DFT results

## TaAs [I41md], free-standing 1.86 nm diameter [100] nanowire, 54 atoms per repeat, as Ta27As27, 300 K, current along the wire
PBEsol on rescaled r2SCAN geometries results
remark: not checked against measurements; partly reconstructed from the ideal cut
ballistic conductance (Fermi level shifted by -0.2 eV): 8.77 G₀
ballistic conductance (Fermi level shifted by -0.1 eV): 7.25 G₀
ballistic conductance (Fermi level shifted by +0.1 eV): 7.68 G₀
ballistic conductance (Fermi level shifted by +0.2 eV): 9.42 G₀

## Re [P63/mmc], free-standing 1 nm diameter [0001] nanowire, 24 atoms per repeat, 300 K, current along the wire
PBEsol + non-self-consistent spin-orbit coupling on rescaled r2SCAN geometries results
remark: not checked against measurements
ballistic conductance: 9.09 G₀
ballistic conductance per cross-sectional area: 0.896 ×10¹⁵ S/m²
ratio to the bulk's ballistic conductance per area: 0.901
ratio to the bulk's conductivity (at the same constant relaxation time): 0.440

## Ti [P63/mmc], free-standing 0.42 nm diameter [10-10] nanowire, 4 atoms per repeat, 300 K, current along the wire
PBEsol on rescaled r2SCAN geometries results
remark: not checked against measurements
ballistic conductance (Fermi level shifted by -0.2 eV): 3.02 G₀
ballistic conductance (Fermi level shifted by -0.1 eV): 3.41 G₀
ballistic conductance (Fermi level shifted by +0.1 eV): 3.70 G₀
ballistic conductance (Fermi level shifted by +0.2 eV): 3.10 G₀

## hexagonal TaSi2 (tantalum disilicide) [P6_222], freestanding nanowire (growth direction [2-1-10], diameter 1.07 nm), 30-atom Ta10Si20 repeat unit, axial transport at 300 K
PBEsol on rescaled r2SCAN geometries results
remark: not checked against measurements; partly reconstructed from the ideal cut; functionals differ widely on its moments
ballistic conductance: 2.76 G₀
ballistic conductance per cross-sectional area: 0.238 ×10¹⁵ S/m²
ratio to the bulk's ballistic conductance per area: 0.635
ratio to the bulk's conductivity (at the same constant relaxation time): 0.224

## cubic TaN (tantalum mononitride) [Fm-3m], freestanding nanowire (growth direction [111], diameter 0.42 nm), 10-atom Ta5N5 repeat unit, axial transport at 300 K
PBEsol on rescaled r2SCAN geometries results
remark: not checked against measurements
ballistic conductance (Fermi level shifted by -0.2 eV): 0.345 G₀
ballistic conductance (Fermi level shifted by -0.1 eV): 0.0087 G₀
ballistic conductance (Fermi level shifted by +0.1 eV): 0.0065 G₀
ballistic conductance (Fermi level shifted by +0.2 eV): 0.237 G₀

## tetragonal Al3Os2 [I4/mmm], freestanding nanowire (growth direction [100], diameter 0.75 nm), 10-atom Al6Os4 repeat unit, axial transport at 300 K
PBEsol on rescaled r2SCAN geometries results
remark: not checked against measurements; functionals differ widely on its moments
ballistic conductance: 5.41 G₀
ballistic conductance per cross-sectional area: 0.953 ×10¹⁵ S/m²
ratio to the bulk's ballistic conductance per area: 1.71
ratio to the bulk's conductivity (at the same constant relaxation time): 1.03
share of the ballistic conductance in the majority spin channel: 55 %

## cubic Nb3Al (triniobium aluminide) [Pm-3n], freestanding nanowire (growth direction [111], diameter 0.63 nm), 16-atom Al4Nb12 repeat unit, axial transport at 300 K
RPBE on rescaled r2SCAN geometries results
remark: not checked against measurements; partly reconstructed from the ideal cut; functionals differ widely on its moments; its moments gain little, and may vanish with more k-points
ballistic conductance (Fermi level shifted by -0.2 eV): 1.57 G₀
ballistic conductance (Fermi level shifted by -0.1 eV): 0.945 G₀
ballistic conductance (Fermi level shifted by +0.1 eV): 1.18 G₀
ballistic conductance (Fermi level shifted by +0.2 eV): 1.77 G₀

## Mo3Al [Pm-3n], free-standing 0.42 nm diameter [111] nanowire, 8 atoms per repeat, as Al2Mo6, 300 K, current along the wire
r2SCAN results
remark: not checked against measurements; partly reconstructed from the ideal cut; magnetic here, unlike the bulk, perhaps spuriously; another spin state competes; gapped, so only thermal carriers conduct and the value is very unsure
ballistic conductance: 0.0803 G₀
ballistic conductance per cross-sectional area: 0.0440 ×10¹⁵ S/m²
ratio to the bulk's ballistic conductance per area: 0.0859
ratio to the bulk's conductivity (at the same constant relaxation time): 0.0407

## hexagonal MoP (molybdenum phosphide) [P-6m2], freestanding nanowire (growth direction [0001], diameter 1.18 nm), 24-atom Mo12P12 repeat unit, axial transport at 300 K
r2SCAN results
remark: not checked against measurements; magnetic here, unlike the bulk, perhaps spuriously; functionals differ widely on its moments; another spin state competes; another spin state is nearly tied, and may conduct very differently
ballistic conductance (Fermi level shifted by -0.2 eV): 8.86 G₀
ballistic conductance (Fermi level shifted by -0.1 eV): 7.29 G₀
ballistic conductance (Fermi level shifted by +0.1 eV): 9.64 G₀
ballistic conductance (Fermi level shifted by +0.2 eV): 8.29 G₀

## orthorhombic TiSi (titanium monosilicide) [Pnma], freestanding nanowire (growth direction [100], diameter 1.02 nm), 36-atom Ti18Si18 repeat unit, axial transport at 300 K
r2SCAN results
remark: not checked against measurements; magnetic here, unlike the bulk, perhaps spuriously; functionals differ widely on its moments
ballistic conductance (Fermi level shifted by -0.2 eV): 2.37 G₀
ballistic conductance (Fermi level shifted by -0.1 eV): 2.14 G₀
ballistic conductance (Fermi level shifted by +0.1 eV): 1.53 G₀
ballistic conductance (Fermi level shifted by +0.2 eV): 1.70 G₀

## cubic PtAl2 (platinum dialuminide) [Fm-3m], freestanding nanowire (growth direction [110], diameter 0.46 nm), 4-atom Al3Pt repeat unit, axial transport at 300 K
PBEsol + non-self-consistent spin-orbit coupling on rescaled r2SCAN geometries results
remark: not checked against measurements
ballistic conductance: 3.84 G₀
ballistic conductance per cross-sectional area: 1.81 ×10¹⁵ S/m²
ratio to the bulk's ballistic conductance per area: 2.12
ratio to the bulk's conductivity (at the same constant relaxation time): 1.56